First-principles data

formula	system	method	remark	result
V_O in amorphous In-Ga-Zn-O (In:Ga:Zn = 3:1:1 at. ratio)	168-atom supercell, sample 1	r2SCAN + transition-state theory	a learned potential made the glass; not checked against measurements	log D (base 10, D in cm²/s) for the +2 charge state at 100 °C -17.7; log D (base 10, D in cm²/s) for the +2 charge state at 200 °C -14.1; log D (base 10, D in cm²/s) for the +2 charge state at 300 °C -11.8; log D (base 10, D in cm²/s) for the +2 charge state at 400 °C -10.1
H interstitial defect in a low-density amorphous InGaZnO4 network (5.24 g cm⁻³)	168-atom supercell, sample 3	r2SCAN + transition-state theory	a learned potential made the glass; the activation energy is too high, to judge by measurements	log10 D_eff [cm²/s] (T = 100 °C, EF = CBM, trapping at q = -1) -16.2; log10 D_eff [cm²/s] (T = 200 °C, EF = CBM, trapping at q = -1) -13.5; log10 D_eff [cm²/s] (T = 300 °C, EF = CBM, trapping at q = -1) -11.7; log10 D_eff [cm²/s] (T = 400 °C, EF = CBM, trapping at q = -1) -10.4